First-principles data

Crystal	Symmetry	System	Functional	Remark	Result	experiment
tetragonal La2ScCu3Sb4	I-42d	-	DFT-r2SCAN	-	calculated least direct gap 0.21 eV	-
(10-2) monoclinic ordered In0.2Al0.8As surface	P21	-	r2SCAN+rVV10	-	surface energy 0.85 J/m²	-
TiSn	P63/mmc	(10-11) surface	DFT-r2SCAN	-	surface energy 0.96 J/m²	-
(100) monoclinic Tl5SrTiNbSe8 surface	P21	-	r2SCAN+rVV10	-	ionization energy 5.45 eV	-
cubic CO2	Pa-3	-	HSE06 with spin-orbit coupling	-	spin splitting at the conduction edge in HSE06 0.000 meV; band gap with spin-orbit coupling in HSE06 8.53 eV; spin splitting at the valence edge in HSE06 0.000 meV; linear coefficient of the valence edge's spin splitting in HSE06 0.00 eV Å; linear coefficient of the conduction edge's spin splitting in HSE06 0.00 eV Å; excess of the least direct gap over the band gap with spin-orbit coupling in HSE06 0.00 eV	-
tetragonal ordered Ge0.5Si0.5S2	I-4	-	DD-r2SCANH with spin-orbit coupling	-	excess of the least direct gap over the band gap by DD-r2SCANH 0.23 eV	-
rhombohedral As2Se2S	R-3m	-	HSE06+D3	-	electronic permittivity 25.24; lowest optical vibration at Γ 58 cm⁻¹; highest vibration at Γ, with the longitudinal shift 305 cm⁻¹	-
tetragonal Li2Zn3GeP4	I-42m	bands: hse06, direction: fastest, kelvin: 300, field: 100, length: 50	ensemble Monte Carlo (on r2SCAN's valleys corrected by HSE06)	-	maximum drift velocity of electrons 1.15 10⁷ cm/s; field at which electrons reach 90% of their maximum velocity 30 kV/cm; fall of the electrons' velocity between the field of its maximum and twice that field 17 %; drift velocity of electrons at 100 kV/cm 0.94 10⁷ cm/s; mean energy of electrons at 100 kV/cm 0.228 eV; mean velocity of electrons over their first 50 nm at 100 kV/cm 1.30 10⁷ cm/s	-
Cs2NiGeO4	Pca21	-	r2SCAN+U	the magnetic order is undecided	largest atomic moment 1.67 μB; magnetisation 0.00 T; lead of parallel spins over the best other order -1 meV per magnetic atom	-
monoclinic TbFe4As3	C2/m	double counting: fixed, bands: r2scan, kelvin: 600	r2SCAN+DMFT at 600 K with a fixed double counting, paramagnetic, with an assumed rate for phonons	-	resistivity at 600 K by DMFT 233 μΩ cm	-
orthorhombic Pb2ZrTiO6	Amm2	-	DD-RSH-CAM with spin-orbit coupling	-	calculated excess of the least direct gap over the band gap by DD-RSH-CAM 0.11 eV	-
orthorhombic Tm10Zr4O23	Amm2	-	r2SCAN0	4f levels left out	calculated least direct gap 6.44 eV	-
hexagonal Ca2CuZn2AsP2	P63mc	gap: G0W0, wavelength: 248, thickness: 500	DFT-r2SCAN	-	calculated Kane energy of the transition across the least direct gap 0.01 eV	-
orthorhombic WSi2	Cccm	-	DFT-r2SCAN	-	formation energy -0.29 eV per atom	WSi2 (tetragonal, I4/mmm): formation enthalpy -22.4 kcal/mol
MgSiTe3	R-3	-	r2SCAN+rVV10	-	magnetic moment 0.00 μB per atom	-
Sc2TiO5	Cmcm	-	DFT-r2SCAN	-	density 3.62 g/cm³; energy above competing phases 8 meV/atom; cohesive energy 7.01 eV/atom	-
monoclinic ordered Ga0.25Al1.75Te3	Pm	-	r2SCAN+rVV10	-	formation energy -0.50 eV per atom	-
monoclinic KInSb3P	P21/m	-	strained cells' stresses (r2SCAN)	-	longitudinal modulus, as AMSET was given it 47 GPa	-
trigonal MgCd2GeTe2Se2	P3m1	-	r2SCAN+rVV10	-	volume 27.9 Å³ per atom	-
rhombohedral CdTiO3	R3c	-	r2SCANh	-	magnetic moment 0.00 μB per atom	-
trigonal AcGaN2	P3121	-	DFT-r2SCAN	-	volume 16.2 Å³ per atom	-
rhombohedral Cr2ZrVO6	R3	-	r2SCAN, quasi-harmonic to first order	-	mean linear thermal expansion at 300 K by r2SCAN 4.8 10⁻⁶/K; mean linear thermal expansion from 300 to 1000 K by r2SCAN 6.3 10⁻⁶/K; mean Grüneisen parameter at 300 K by r2SCAN 1.01; thermal pressure coefficient at 300 K by r2SCAN 2.93 MPa/K	-
orthorhombic TiVB2	Amm2	-	DFT-PBEsol	-	density 5.22 g/cm³; energy above competing phases 14 meV/atom; states at Fermi level 0.48 per eV per atom	-
CrCoB8	P2/m	-	DFT-r2SCAN	-	shear modulus 218 GPa; Young's modulus 513 GPa	-
monoclinic K2InGaSn4	P21	-	r2SCAN+rVV10	-	shear modulus 28 GPa; Young's modulus 68 GPa	-
luzonite-type In0.25Ga0.75N	-	temperature: 300, mass of: In, mass: 69.7	Boltzmann equation in r2SCAN, with In's mass set to 69.7	-	mean lattice thermal conductivity at 300 K by the Boltzmann equation in r2SCAN, with one element's mass changed 120.04 W/(m K); lattice thermal conductivity in its best direction at 300 K by the Boltzmann equation in r2SCAN, with one element's mass changed 120.04 W/(m K); lattice thermal conductivity in its worst direction at 300 K by the Boltzmann equation in r2SCAN, with one element's mass changed 120.04 W/(m K); ratio of the best direction's lattice thermal conductivity to the worst's at 300 K by the Boltzmann equation in r2SCAN, with one element's mass changed 1.00; mean lattice thermal conductivity with one isotope of each element at 300 K by the Boltzmann equation in r2SCAN, with one element's mass changed 138.48 W/(m K); mean width of the phonons, as a share of their frequency, at 300 K by the Boltzmann equation in r2SCAN, with one element's mass changed 0.20 %	-
TlYHgTe3	Cmcm	temperature: 300	Boltzmann equation in r2SCAN	-	mean width of the phonons, as a share of their frequency, at 300 K by the Boltzmann equation in r2SCAN 9.70 %	-
rhombohedral Zr2CdC	R-3m	spin-orbit: if heavy	DFT-r2SCAN	-	phonon-limited resistivity at 300 K along the best direction in r2SCAN, with any correction for spin-orbit coupling 28.85 μΩ cm; ratio of the highest to the lowest resistivity by direction in r2SCAN, with any correction for spin-orbit coupling 1.85; phonon-limited resistivity at 77 K by Ziman's formula in r2SCAN, with any correction for spin-orbit coupling 5.34 μΩ cm; rise of the phonon-limited resistivity with temperature at 300 K in r2SCAN, with any correction for spin-orbit coupling 0.386 % per K; Drude lifetime of the electrons at 300 K in r2SCAN, with any correction for spin-orbit coupling 11.8 fs; plasma energy in r2SCAN, with any correction for spin-orbit coupling 3.48 eV	-
Zr3O3N2	Cmcm	-	DFT-HSE06	-	calculated least direct gap 4.21 eV	-
Sc3AlB5	P-62m	-	r2SCAN+rVV10	-	volume 11.4 Å³ per atom	-
trigonal CoFe3Al8N12	P3m1	-	DFT-r2SCAN	-	density 4.02 g/cm³; energy above competing phases 43 meV/atom; cohesive energy 5.46 eV/atom; states at Fermi level 0.06 per eV per atom	-
cubic PrOs2	Fd-3m	-	DFT-r2SCAN	-	density 15.21 g/cm³; energy above competing phases 39 meV/atom; states at Fermi level 1.14 per eV per atom	-